| Compound | Case | Method | Remark | Result |
|---|---|---|---|---|
| gaseous FeI2(CO)2 | name: dicarbonyldiiodoiron | CCSD(T)//ωB97X-D3(BJ) | not checked against measurements; a ground state's spin is unsure; probably a little low, as the bonds to iodine come out too short | vertical electron affinity (VEA) 2.22 eV |
| gaseous NbF5(NHMe2) | name: (dimethylamine)pentafluoroniobium | PBE0-D3(BJ)//ωB97X-D3(BJ) | not checked against measurements; an electronic state is unsure | vertical electron affinity (VEA) 0.60 eV |
| gaseous Ni(C2H4)(CO)2 | name: dicarbonyl(ethylene)nickel | CCSD(T)//ωB97X-D3(BJ) | not checked against measurements | vertical electron affinity (VEA) 0.03 eV; electron affinity E(optimized neutral) − E(optimized anion) 0.24 eV; VDE (anion) 0.32 eV |